Calculated properties

a-SiCN:H with 21 at.% H (modeled as Si46N32C26H28), reaction Si-H + NH3 → Si-NH2 + H2 of one molecule with one Si-H bond, for a representative 1.47 Å bond between the Si under attack (bound to 1 H, 2 N, 1 C) and the leaving-group H (bound to 1 Si)
functional: r2SCAN+rVV10
remark: this method missed its lab check on reaction energies; the glass is a bond-switching model; this glass's gap and easiest reactions may be those of defects
ΔG_rxn (25 °C, gas-phase byproduct, each gas at 1 bar): 0.07 eV
ΔG_rxn (400 °C, gas-phase byproduct, each gas at 1 bar): 0.22 eV
ΔG_rxn (900 °C, gas-phase byproduct, each gas at 1 bar): 0.37 eV

amorphous phase of HfSiO4, reaction Si-O + H2O → Si-OH + H-O of one molecule with one Si-O bond, at one 1.65 Å bond of the attacked SiO4 unit, selected for low transition-state energy, the leaving O bound to 1 Si and 2 Hf at 102° and 127° from the bond
functional: r2SCAN+rVV10
remark: this method missed its lab check on reaction energies; a learned potential made the glass; other bonds change too; the search is unsure in glasses with a metal; the attacked bond doesn't fully break
Δ_rG at 25 °C and gas partial pressures of 1 bar each: -0.20 eV
Δ_rG at 400 °C and gas partial pressures of 1 bar each: 0.45 eV
Δ_rG at 900 °C and gas partial pressures of 1 bar each: 1.27 eV

a-SiOₓ (x = 1.75, Si40O70 model), reaction Si-O + HF → Si-F + H-O of one molecule with one Si-O bond, single bond of length 1.65 Å chosen for a low saddle-point energy, nearest neighbours 3 O and 1 Si for the attacked Si and 2 Si for the leaving O, angle at the latter 135°
functional: r2SCAN+rVV10
remark: this method missed its lab check on reaction energies; the glass is a bond-switching model
Δ_rG at 25 °C and gas partial pressures of 1 bar each: -0.35 eV
Δ_rG at 400 °C and gas partial pressures of 1 bar each: 0.20 eV
Δ_rG at 900 °C and gas partial pressures of 1 bar each: 0.91 eV

fluorine-doped silicate glass (SiOF) with 7 at% F (Si36F8O68 supercell), reaction Si-F + HF → Si-F + HF of one molecule with one Si-F bond, for one typical Si–F bond of length 1.59 Å, with Si bound to 1 F and 3 O and the departing F bound to 1 Si
functional: r2SCAN+rVV10
remark: this method missed its lab check on reaction energies; the glass is a bond-switching model; an exchange, so it measures only a rearrangement of the glass
ΔG_rxn (25 °C, gas-phase byproduct, each gas at 1 bar): 0.00 eV
ΔG_rxn (400 °C, gas-phase byproduct, each gas at 1 bar): 0.00 eV
ΔG_rxn (900 °C, gas-phase byproduct, each gas at 1 bar): 0.00 eV

amorphous phase of Al2SiO5, reaction Si-O + HF → Si-F + H-O of one molecule with one Si-O bond, at one 1.57 Å bond of the attacked SiO4 unit, selected for low transition-state energy, the leaving O bridging 1 Si and 1 Al at an angle of 121°
functional: r2SCAN+rVV10
remark: this method missed its lab check on reaction energies; a learned potential made the glass; other bonds change too; the search is unsure in glasses with a metal; the attacked bond doesn't fully break
Δ_rG at 25 °C and gas partial pressures of 1 bar each: -0.22 eV
Δ_rG at 400 °C and gas partial pressures of 1 bar each: 0.37 eV
Δ_rG at 900 °C and gas partial pressures of 1 bar each: 1.13 eV

amorphous Si2N2O, reaction Si-N + HBr → Si-Br + H-N of one molecule with one Si-N bond, at one 1.76 Å bond picked as typical, with the attacked Si bonded to 1 O and 3 N, and the leaving N to 3 Si at angles of 134° and 139° to the bond
functional: r2SCAN+rVV10
remark: this method missed its lab check on reaction energies; a learned potential made the glass; the molecule splits at another bond first
Δ_rG at 25 °C and gas partial pressures of 1 bar each: 2.62 eV
Δ_rG at 400 °C and gas partial pressures of 1 bar each: 3.25 eV
Δ_rG at 900 °C and gas partial pressures of 1 bar each: 4.05 eV

amorphous As2Se3, reaction As-Se + H2O → As-OH + H-Se of one molecule with one As-Se bond, at one 2.4 Å bond picked as typical, with the attacked As bonded to 3 Se, and the leaving Se to 1 Se and 1 As at an angle of 97° to the bond
functional: r2SCAN+rVV10
remark: this method missed its lab check on reaction energies; a learned potential made the glass
Δ_rG at 25 °C and gas partial pressures of 1 bar each: 1.06 eV
Δ_rG at 400 °C and gas partial pressures of 1 bar each: 1.62 eV
Δ_rG at 900 °C and gas partial pressures of 1 bar each: 2.30 eV

amorphous SiBCN with 8 at.% H (Si28B24N54C8H10 model), reaction B-C + HF → B-F + H-C of one molecule with one B-C bond, single representative site, B-C length 1.57 Å, attacked B coordination 2 N + 1 C, leaving C coordination 2 B + 2 Si, angles at C of 108, 113 and 114 deg to the bond
functional: r2SCAN+rVV10
remark: this method missed its lab check on reaction energies; the glass is a bond-switching model; this glass's gap and easiest reactions may be those of defects; the molecule splits at another bond first
Δ_rG at 25 °C and gas partial pressures of 1 bar each: -0.49 eV
Δ_rG at 400 °C and gas partial pressures of 1 bar each: 0.10 eV
Δ_rG at 900 °C and gas partial pressures of 1 bar each: 0.88 eV

borosilicate glass with four B to 15 Si (modelled as Si30B8O72), reaction Si-O + HF → Si-F + H-O of one molecule with one Si-O bond, at one 1.63 Å bond picked for a low product, with the attacked Si bonded to 4 O, and the leaving O to 1 B and 1 Si at an angle of 137° to the bond
functional: r2SCAN+rVV10
remark: this method missed its lab check on reaction energies; the glass is a bond-switching model
Δ_rG at 25 °C and gas partial pressures of 1 bar each: -0.50 eV
Δ_rG at 400 °C and gas partial pressures of 1 bar each: 0.07 eV
Δ_rG at 900 °C and gas partial pressures of 1 bar each: 0.81 eV

amorphous ZrO2, reaction Zr-O + H2 → Zr-H + H-O of one molecule with one Zr-O bond, at one 2.13 Å bond picked as typical, with the attacked Zr bonded to 6 O, and the leaving O to 3 Zr at angles of 110° and 143° to the bond
functional: r2SCAN+rVV10
remark: this method missed its lab check on reaction energies; a learned potential made the glass; other bonds change too; the search is unsure in glasses with a metal; the attacked bond doesn't fully break
Δ_rG at 25 °C and gas partial pressures of 1 bar each: 2.13 eV
Δ_rG at 400 °C and gas partial pressures of 1 bar each: 2.63 eV
Δ_rG at 900 °C and gas partial pressures of 1 bar each: 3.32 eV

amorphous phase of Si4O5N2, reaction Si-N + NH3 → Si-NH2 + H-N of one molecule with one Si-N bond, one typical site, r(Si–N) = 1.71 Å, CN of attacked Si = 1 O + 3 N, CN of leaving N = 3 Si, θ(Si–N–Si) = 113°, 119° from the reacting bond
functional: r2SCAN+rVV10
remark: this method missed its lab check on reaction energies; a learned potential made the glass; the attacked bond doesn't fully break
Δ_rG at 25 °C and gas partial pressures of 1 bar each: 2.27 eV
Δ_rG at 400 °C and gas partial pressures of 1 bar each: 2.90 eV
Δ_rG at 900 °C and gas partial pressures of 1 bar each: 3.70 eV

amorphous silicon oxycarbide with 9% C and no H (modelled as Si42C10O64), reaction Si-O + HF → Si-F + H-O of one molecule with one Si-O bond, at one 1.63 Å bond picked as typical, with the attacked Si bonded to 4 O, and the leaving O to 2 Si at an angle of 134° to the bond
functional: r2SCAN+rVV10
remark: this method missed its lab check on reaction energies; the glass is a bond-switching model; the attacked bond doesn't fully break
Δ_rG at 25 °C and gas partial pressures of 1 bar each: 0.66 eV
Δ_rG at 400 °C and gas partial pressures of 1 bar each: 1.23 eV
Δ_rG at 900 °C and gas partial pressures of 1 bar each: 1.97 eV

amorphous SrTiO3, reaction Ti-O + H2O → Ti-OH + H-O of one molecule with one Ti-O bond, at one 1.96 Å bond picked for a low product, with the attacked Ti bonded to 5 O, and the leaving O to 2 Ti and 1 Sr at angles of 103° and 121° to the bond
functional: r2SCAN+rVV10
remark: this method missed its lab check on reaction energies; a learned potential made the glass; other bonds change too; the search is unsure in glasses with a metal; the attacked bond doesn't fully break
Δ_rG at 25 °C and gas partial pressures of 1 bar each: -0.83 eV
Δ_rG at 400 °C and gas partial pressures of 1 bar each: -0.18 eV
Δ_rG at 900 °C and gas partial pressures of 1 bar each: 0.65 eV

a-SiCN:H with 39 at.% H (modeled as Si36N22C28H54), reaction Si-C + CH3OH → Si-OCH3 + H-C of one molecule with one Si-C bond, representative scissile bond of 1.9 Å, attacked Si center bearing 1 N and 3 C, departing C bearing 1 H and 3 Si, angled 104°, 110° and 121° from that bond
functional: r2SCAN+rVV10
remark: this method missed its lab check on reaction energies; the glass is a bond-switching model
Δ_rG at 25 °C and gas partial pressures of 1 bar each: 2.22 eV
Δ_rG at 400 °C and gas partial pressures of 1 bar each: 2.94 eV
Δ_rG at 900 °C and gas partial pressures of 1 bar each: 3.86 eV

amorphous phase of Si3N4, reaction Si-N + H2 → Si-H + H-N of one molecule with one Si-N bond, for one 1.79 Å Si–N bond chosen for its low-energy transition state, attacked Si coordinated by 4 N, leaving N by 3 Si, Si–N–Si angles 108° and 123° to that bond
functional: r2SCAN+rVV10
remark: this method missed its lab check on reaction energies; a learned potential made the glass
Δ_rG at 25 °C and gas partial pressures of 1 bar each: 0.59 eV
Δ_rG at 400 °C and gas partial pressures of 1 bar each: 1.10 eV
Δ_rG at 900 °C and gas partial pressures of 1 bar each: 1.78 eV

amorphous SiOₓ with x = 1.5 (modelled as Si44O66), reaction Si-O + H2O → Si-OH + H-O of one molecule with one Si-O bond, at one 1.64 Å bond picked for a low transition state, with the attacked Si bonded to 3 O and 1 Si, and the leaving O to 2 Si at an angle of 141° to the bond
functional: r2SCAN+rVV10
remark: this method missed its lab check on reaction energies; the glass is a bond-switching model
Δ_rG at 25 °C and gas partial pressures of 1 bar each: 0.39 eV
Δ_rG at 400 °C and gas partial pressures of 1 bar each: 1.00 eV
Δ_rG at 900 °C and gas partial pressures of 1 bar each: 1.77 eV

amorphous phase of CaMgSi2O6, reaction Si-O + H2O → Si-OH + H-O of one molecule with one Si-O bond, single typical site, bond length 1.62 Å, target Si coordination: 4 O, leaving O coordination: 1 Si and 2 Ca, angles to the bond at O: 94°, 108°
functional: r2SCAN+rVV10
remark: this method missed its lab check on reaction energies; a learned potential made the glass; other bonds change too; the search is unsure in glasses with a metal
Δ_rG at 25 °C and gas partial pressures of 1 bar each: 0.35 eV
Δ_rG at 400 °C and gas partial pressures of 1 bar each: 0.98 eV
Δ_rG at 900 °C and gas partial pressures of 1 bar each: 1.77 eV

amorphous phase of Na2Si2O5, reaction Si-O + H2O → Si-OH + H-O of one molecule with one Si-O bond, attack on Si with 4 O ligands, at one bond of length 1.57 Å selected for a low TS, leaving O attached to 1 Si and 3 Na at 92°, 100° and 147° relative to the bond
functional: r2SCAN+rVV10
remark: this method missed its lab check on reaction energies; a learned potential made the glass; other bonds change too; the search is unsure in glasses with a metal; the attacked bond doesn't fully break
Δ_rG at 25 °C and gas partial pressures of 1 bar each: -0.26 eV
Δ_rG at 400 °C and gas partial pressures of 1 bar each: 0.39 eV
Δ_rG at 900 °C and gas partial pressures of 1 bar each: 1.21 eV

carbon-doped oxide (SiCOH) with two CH3 for every three Si (amorphous Si27C18O45H54 model), reaction Si-CH3 + H2 → Si-H + CH4 of one molecule with one Si-CH3 bond, representative scissile bond of 1.83 Å, attacked Si center bearing 3 O and 1 C, departing C bearing 3 H and 1 Si, angled 109°, 111° and 112° from that bond
functional: r2SCAN+rVV10
remark: this method missed its lab check on reaction energies; the glass is a bond-switching model
ΔG_rxn (25 °C, gas-phase byproduct, each gas at 1 bar): 0.02 eV
ΔG_rxn (400 °C, gas-phase byproduct, each gas at 1 bar): -0.03 eV
ΔG_rxn (900 °C, gas-phase byproduct, each gas at 1 bar): -0.03 eV

OSG network (SiCOH) of composition Si30C10O55H30 with a third as many CH3 groups as silicon atoms, reaction Si-CH3 + NH3 → Si-NH2 + CH4 of one molecule with one Si-CH3 bond, single site chosen for a low-energy transition state: bond length 1.84 Å, Si under attack with 3 O and 1 C neighbors, departing C with 3 H and 1 Si neighbors and angles to the bond of 107°, 113° and 114°
functional: r2SCAN+rVV10
remark: this method missed its lab check on reaction energies; the glass is a bond-switching model
ΔG_rxn (25 °C, gas-phase byproduct, each gas at 1 bar): -0.74 eV
ΔG_rxn (400 °C, gas-phase byproduct, each gas at 1 bar): -0.71 eV
ΔG_rxn (900 °C, gas-phase byproduct, each gas at 1 bar): -0.66 eV

low-density amorphous SiO2, reaction Si-O + HF → Si-F + H-O of one molecule with one Si-O bond, for one 1.61 Å Si–O bond chosen for its low-energy transition state, attacked Si coordinated by 4 O, leaving O by 2 Si, Si–O–Si angle 125°
functional: r2SCAN+rVV10
remark: this method missed its lab check on reaction energies; the glass is a bond-switching model
Δ_rG at 25 °C and gas partial pressures of 1 bar each: 0.07 eV
Δ_rG at 400 °C and gas partial pressures of 1 bar each: 0.61 eV
Δ_rG at 900 °C and gas partial pressures of 1 bar each: 1.30 eV

Si22C22O33H66 model of organosilicate glass (SiCOH) with a methyl-to-silicon ratio of 1, reaction Si-CH3 + H2 → Si-H + CH4 of one molecule with one Si-CH3 bond, single site chosen for a low-energy transition state: bond length 1.85 Å, Si under attack with 2 O and 2 C neighbors, departing C with 3 H and 1 Si neighbors and angles to the bond of 111°, 111° and 113°
functional: r2SCAN+rVV10
remark: this method missed its lab check on reaction energies; the glass is a bond-switching model
ΔG_rxn (25 °C, gas-phase byproduct, each gas at 1 bar): 0.06 eV
ΔG_rxn (400 °C, gas-phase byproduct, each gas at 1 bar): 0.02 eV
ΔG_rxn (900 °C, gas-phase byproduct, each gas at 1 bar): 0.02 eV

amorphous phase of Zn2SiO4, reaction Zn-O + H2O → Zn-OH + H-O of one molecule with one Zn-O bond, one representative site: d(Zn–O) = 2.07 Å, attacked Zn neighbors 5 O, leaving O neighbors 1 Si + 3 Zn, ∠Zn–O–X = 96°, 117°, 121° from this bond
functional: r2SCAN+rVV10
remark: this method missed its lab check on reaction energies; a learned potential made the glass; other bonds change too; the search is unsure in glasses with a metal
Δ_rG at 25 °C and gas partial pressures of 1 bar each: 0.75 eV
Δ_rG at 400 °C and gas partial pressures of 1 bar each: 1.41 eV
Δ_rG at 900 °C and gas partial pressures of 1 bar each: 2.25 eV

amorphous phase of Ta2O5, reaction Ta-O + H2 → Ta-H + H-O of one molecule with one Ta-O bond, for one 1.92 Å Ta–O bond chosen for its low-energy transition state, attacked Ta coordinated by 5 O, leaving O by 2 Ta, Ta–O–Ta angle 132°
functional: r2SCAN+rVV10
remark: this method missed its lab check on reaction energies; a learned potential made the glass; the search is unsure in glasses with a metal; reducing the cations instead may be far more favourable; the attacked bond doesn't fully break
Δ_rG at 25 °C and gas partial pressures of 1 bar each: 0.99 eV
Δ_rG at 400 °C and gas partial pressures of 1 bar each: 1.46 eV
Δ_rG at 900 °C and gas partial pressures of 1 bar each: 2.09 eV